crystalline InAs (F-43m) containing 6.25 Zn_In impurities per hundred In sites (1.1×10²¹ cm⁻³), ordered doping with neutral centers, lattice parameters constrained to undoped r2SCAN+rVV10 values, excluding spin-orbit coupling; HSE06 on r2SCAN geometries (remark: not checked against measurements); Fermi level below the valence band edge (undoped host with as many holes in jellium) 0.299 eV
Al-doped Ge (Fd-3m, 6.8×10²⁰ cm⁻³, 1.56 at.% substitutional Al), periodically repeated neutral dopants, lattice constants fixed at the undoped r2SCAN values, no SOC, L-point conduction band edge; HSE06 on r2SCAN geometries (remark: not checked against measurements); Fermi level below the valence band edge 0.317 eV; Fermi level below the conduction band edge 1.019 eV
Nb-doped 2H-MoSe₂ (P63/mmc) with 4.17% of Mo sites substituted (6.7×10²⁰ cm⁻³), layered bulk, neutral dopants in a periodic supercell, undoped r2SCAN+rVV10 lattice parameters, without SOC; TASK on r2SCAN+rVV10 geometries (remark: not checked against measurements); Fermi level below the valence band edge (undoped host with as many holes in rigid bands) 0.305 eV; density of states at the Fermi level (undoped host with as many holes in rigid bands) 3.7e+21 per eV per cm³
3C-SiC crystal (F-43m) with 1.8×10²¹ aluminum atoms per cubic centimeter incorporated on 3.7% of its silicon sites, neutral dopants in a periodic supercell, undoped r2SCAN lattice parameters, without SOC; HSE06 on r2SCAN geometries (remark: not checked against measurements); Fermi level below the valence band edge (undoped host with as many holes in jellium) 0.214 eV
SiGe (F-43m) with B replacing 3.12% of the Ge atoms (7.3×10²⁰ cm⁻³), ordered alloy supercell, periodic charge-neutral doping, pristine r2SCAN lattice constants, SOC not included; LAK on r2SCAN geometries (remark: not checked against measurements); Fermi level below the valence band edge (undoped host with as many holes in jellium) 0.289 eV
InAs (F-43m) with Ge replacing 3.12% of the As atoms (5.6×10²⁰ cm⁻³), ordered doping with neutral centers, lattice parameters constrained to undoped r2SCAN+rVV10 values, excluding spin-orbit coupling; TASK on r2SCAN geometries (remark: not checked against measurements); Fermi level below the valence band edge 0.171 eV; Fermi level below the conduction band edge 0.805 eV
Si3Ge (P-4m2) with In on 6.25% of the Ge sites (7.5×10²⁰ cm⁻³), ordered alloy, periodic array of neutral dopants, at the undoped r2SCAN lattice, no spin-orbit coupling; LAK on r2SCAN geometries (remark: not checked against measurements); Fermi level below the valence band edge (undoped host with as many holes in jellium) 0.278 eV
InAs (F-43m) with Cd replacing 1.56% of the In atoms (2.8×10²⁰ cm⁻³), ordered doping with neutral centers, lattice parameters constrained to undoped r2SCAN+rVV10 values, excluding spin-orbit coupling; r2SCAN meta-GGA (remark: not checked against measurements); Fermi level below the valence band edge (undoped host with as many holes in rigid bands) 0.115 eV; density of states at the Fermi level (undoped host with as many holes in rigid bands) 3.7e+21 per eV per cm³
Ta-doped 2H-MoS₂ (P63/mmc) with 2% of Mo sites substituted (3.7×10²⁰ cm⁻³), layered bulk, neutral dopants in a periodic supercell, undoped r2SCAN+rVV10 lattice parameters, without SOC; LAK on r2SCAN+rVV10 geometries (remark: not checked against measurements); Fermi level below the valence band edge (undoped host with as many holes in jellium) 0.243 eV
3C-SiC crystal (F-43m) with 1.5×10²¹ boron atoms per cubic centimeter incorporated on 3.12% of its silicon sites, neutral dopants in a periodic supercell, undoped r2SCAN lattice parameters, without SOC; r2SCAN meta-GGA (remark: not checked against measurements); Fermi level below the valence band edge (undoped host with as many holes in jellium) 0.158 eV
P-doped 2H-WS₂ (P63/mmc, 6.25% of S sites substituted, 2.3×10²¹ cm⁻³), layered bulk, neutral dopants in a periodic supercell, undoped r2SCAN+rVV10 lattice parameters, without SOC; r2SCAN on r2SCAN+rVV10 geometries (remark: not checked against measurements); Fermi level below the valence band edge (undoped host with as many holes in jellium) 0.725 eV
2H-WS2 (P63/mmc) with As on 1% of the S sites (3.7×10²⁰ cm⁻³), bulk layered crystal, periodic array of neutral dopants, at the undoped r2SCAN+rVV10 lattice, no spin-orbit coupling; TASK on r2SCAN+rVV10 geometries (remark: not checked against measurements); Fermi level below the valence band edge 0.262 eV; Fermi level below the conduction band edge 1.599 eV